{"formula": "interstitial Cd impurity in hydrogenated silicon nitride dielectric (amorphous SiN:H, [H] = 20 at.%)", "case": "q = 0 e, averaged over the simulation cells", "xc": "r2SCAN+rVV10 on r2SCAN geometries", "remark": "not checked against measurements; the glass is a bond-switching model; a lower path may be missing", "activation barrier for moving 10 Å from the ground-state site [eV]": 2.65}
{"formula": "transition structure for gas-phase silyl-group transfer between Ga(C₂H₅)₃ and SiH₄ to form Ga(C₂H₅)₂(SiH₃) and C₂H₆", "case": "singlet pathway", "xc": "ωB97X-D3(BJ)", "length of the developing hydrogen–carbon bond [Å]": 1.55, "Mayer bond order of the incipient H···C bond": 0.28}